Computed values

DFT (r2SCAN) gives a substitutional gallium impurity at the germanium site in wurtzite-stannite Cu2CdGeS4 (space group Pmn21, No. 31) (substituted fraction x = 1/4) a calculated largest E_g near the Fermi energy of 0.926 eV and a calculated highest occupied to lowest unoccupied eigenvalue gap of 0.000 eV. Experimentally, undoped Cu2CdGeS4 (orthorhombic, Pmn21) has a band gap of 2.05 eV.
optB88-vdW predicts that a neutral missing zinc atom (next to 3 Se and 1 Te) in Zn3Se2Te (space group C222, No. 21) (supercell size: 24 atoms) has a calculated largest E_g near the Fermi energy of 1.256 eV and a calculated highest occupied to lowest unoccupied eigenvalue gap of 0.000 eV.
DFT (r2SCAN) gives a neutral missing strontium atom in NaSr3TaO6 (space group R-3c, No. 167) (44-atom supercell, referenced to the pure elements) a defect formation enthalpy ΔH_f of 9.23 eV.
DFT-PBEsol gives a (001) film of Ti2NbGe6 (about 14 Å thick ({0001} on the underlying hexagonal axes), with Zr for the outermost Ti) a ⟨d_NN⟩ of 2.674 Å, a height difference Δz between the highest and lowest atoms of 11.51 Å and a distance from a substituent to the closest unsubstituted atom of the slab of 2.748 Å.
DFT (r2SCAN) gives a neutral silver-on-nickel antisite in Mg2NiAg (space group P4/mmm, No. 123) (supercell size: 32 atoms) a density of states within about 0.4 eV of the Fermi energy of 0.394 states/eV per atom.
DFT-PBEsol gives a (1 0 0)-oriented surface of zircon-type HoAsO4 (t_film = 10.6 Å) (remark: doubtful: the cells may be in different spin or electronic states, so their differences needn't come from the stated change) a surface formation energy of 0.34 J m-2.
hybrid DFT (HSE06) predicts that DyCu4In (space group F-43m, No. 216) (remark: doubtful: the cells may be in different spin or electronic states, so their differences needn't come from the stated change) has a density of states within about 0.4 eV of the Fermi energy of 0.729 states/eV per atom, a spin polarization near the Fermi level of -91.90 % and a largest single-site spin moment (m_max) of 4.984 μ_B.
hybrid DFT (HSE06) predicts that AgCuIn2S4 (space group I-42m, No. 121) has a calculated band-gap energy of 1.12 eV.